{"compound": "bare monoclinic HfO2(-111)", "system": "intact adsorbed SiMe3(NMe2), coverage 0.76 per nm²", "method": "r²SCAN on r²SCAN+rVV10 geometries", "adsorbate-induced vacuum level shift relative to the adsorbate-free surface [eV]": -0.85}
{"compound": "unsupported ultrathin film of rutile-phase TiO₂ (P42/mnm) consisting of 2 cation planes parallel to (100)", "system": "nothing adsorbed on either face", "method": "HSE06 on r²SCAN+rVV10 geometries", "remark": "not checked against measurements; the film left that phase as it relaxed, and what it became depends on the search; the k-mesh can miss a band edge", "energy from the valence band maximum to the vacuum level (average of both surfaces) [eV]": 9.85, "E_vac − E_CBM averaged over both faces [eV]": 4.69, "calculated bandgap (counting any surface states) [eV]": 5.16}